Computed values

In₂S₂Se (Imm2) | mTASK | electron effective mass 0.30 electron masses
β-BeO, +1.2% biaxial strain in the (100) plane | PBEsol+D3(BJ) | theoretical smallest direct gap 7.182 eV; vs lab value: unstrained BeO (P63mc): band gap 10.6 eV
Sr₂AuO₄ (I4/mmm), on the lattice of Sr2CuO4 | r²SCAN | density of states within about 0.2 eV of the Fermi level 0.084 states/eV per atom
NbPd₂ (Immm), at 4 GPa | r²SCAN | lowest optical phonon at the zone centre (negative if imaginary) 138.3 cm⁻¹